DFT results

[PBEsol] Sn3Ge2Si7 (space group #8): average distance from Ge to its 4 nearest neighbors = 2.436 angstrom
[r2SCAN] SnGe3Si9C (space group #8): average distance from Ge to its 4 nearest neighbors = 2.408 angstrom, average distance from Sn to its 4 nearest neighbors = 2.542 angstrom